DFT results

Task: estimate the rev-vdW-DF2 result for the dissociation of adsorbed NHN into adsorbed N2 and H on Rh(211) (remark: not checked against measurements).
Answer: reaction energy (each species adsorbed separately) -0.58 eV

Task: estimate the ωB97M-V/SMD//B3LYP-D4 with 12 explicit outer waters result for aqueous [B(C6H6O7)(OH)(H2O)] (tetrahedral, singlet, ligand bound by 1 alcohol O and 1 carboxyl O, protonated at carboxyl O ×2; ligand, in any protonation state: citrate).
Answer: total intrinsic atomic orbital charge on the outer waters 0.23 e

Task: estimate the rev-vdW-DF2 result for the reaction AlH(CH3)2Cl* + ScCl2* → Al(CH3)2Cl* + ScHCl2* on the Al/Sc-terminated Al3Sc(111) surface (remark: the barrier may be too low, as DFT didn't follow the whole path).
Answer: Al-H distance in the transition state (breaking bond) 2.11 Å, H-Sc distance in the transition state (forming bond) 2.26 Å, magnitude of the transition state's imaginary frequency (rigid slab) 85 cm-1, net Bader charge on the adsorbate in the transition state -0.95 e and zero-point correction to the forward barrier -0.04 eV

Q: What does HSE06 on r2SCAN+rVV10 geometries give for magnesium- and niobium-codoped wurtzite GaN, with 25% and 12.5% of cation sites occupied, respectively (stress-free, one Ga30Mg12Nb6N48 SQS, most favourable unconstrained ferroelectric reversal path identified in a cell of 48 f.u.) (remark: not checked against measurements)?
A: The switching barrier is 71.1 meV per formula unit.

Q: What does r²SCAN give for Ni2ZrAl in Fm-3m (r2SCAN structure) (remark: the lattice has imaginary phonons at 295 K in one or more functionals)?
A: The mean Fermi velocity is 3.97 ×10⁵ m/s.

Q: What does rev-vdW-DF2 give for Si(CH3)(N(C(CH3)(NCH3))(CH3))/Ru(0001) (remark: this method missed its lab check)?
A: The formation energy (against CH4(g), NH3(g), SiH4(g) and H2(g)) is 1.16 eV.

Q: What does HSE06 give for wurtzite-type BeO with zinc substituted on 8.33% of the cation sites (0 GPa, Be44Zn4O48 quasirandom supercell, single configuration) (remark: not checked against measurements)?
A: The electromechanical coupling kt² is 0.4 %.

Q: What does r²SCAN give for a Ga atom (bonded to 3 O and 1 H; to 4 O without the defect; 1.64 Å from the defect) at an O vacancy holding two H (charge +2; as one H on metal and a hydroxyl; the missing O was bonded to 2 Ga and 1 Zn; nearest metals Ga at 1.7 Å, Ga at 2.1 Å, Zn at 2.2 Å, Zn at 3.3 Å and Zn at 3.5 Å) in a-GaZnO (Ga:Zn = 1:1) (remark: such values missed their lab check; a learned potential made the glass)?
A: The quadrupole coupling C_Q of ⁷¹Ga is 18.2 MHz and the field-gradient asymmetry η is 0.88.